{"formula": "Fr2SeO3", "sg": "P-3m1", "xc": "r2SCAN+rVV10", "electron density of states mass [m_e]": 5.1, "effective density of conduction states at 300 K [per cm³]": 2.9e+20, "distance to the next conduction band [eV]": 0.20, "hole mass [m_e]": 2.7, "hole density of states mass [m_e]": 5.1, "effective density of valence states at 300 K [per cm³]": 2.9e+20}
{"formula": "FeGeIrO6", "sg": "P-31c", "xc": "r2SCAN+U", "electrons per atom (filled shells, Ir 5d)": 6.4, "band centre from the Fermi level (filled shells, Ir 5d) [eV]": -4.35, "electrons per atom (filled shells, O 2p)": 4.9, "band centre from the Fermi level (filled shells, O 2p) [eV]": -4.29}
{"formula": "V4Mo5", "sg": "C2/m", "xc": "r2SCAN", "reflectance (450 nm) [%]": 58, "reflectance (550 nm) [%]": 60, "reflectance (633 nm) [%]": 60, "reflectance (650 nm) [%]": 61}
{"formula": "Tl2NpSnS4", "sg": "P2/m", "xc": "r2SCAN+rVV10", "formation energy [eV per atom]": -0.99}
{"formula": "Ta3Ru4Zn", "sg": "Pmmm", "xc": "r2SCAN", "reflectance (450 nm) [%]": 57, "reflectance (550 nm) [%]": 53, "reflectance (633 nm) [%]": 54, "reflectance (650 nm) [%]": 54}
{"formula": "HfNb2Mo", "sg": "Immm", "xc": "r2SCAN", "quadrupole coupling size (Nb) [MHz]": 9.06, "highest NQR line (Nb) [MHz]": 1.50, "field gradient Vzz (Mo) [×10²¹ V/m²]": -1.80, "field gradient's asymmetry (Mo)": 0.93, "quadrupole coupling size (Mo) [MHz]": 0.958, "highest NQR line (Mo) [MHz]": 0.256}
{"formula": "NbCoSi", "sg": "Pnma", "xc": "r2SCAN", "electrons per atom (filled shells, Nb 4d)": 4.4, "band centre from the Fermi level (filled shells, Nb 4d) [eV]": -2.79, "electrons per atom (filled shells, Co 3d)": 8.0, "band centre from the Fermi level (filled shells, Co 3d) [eV]": -2.08, "electrons per atom (filled shells, Si 3p)": 3.0, "band centre from the Fermi level (filled shells, Si 3p) [eV]": -3.96}
{"formula": "Rb2LiAlSb2", "sg": "Ibam", "xc": "r2SCAN+rVV10", "hole mass (along a) [m_e]": 0.85, "hole mass (along c) [m_e]": 0.91, "hole mass (along b) [m_e]": 7.7}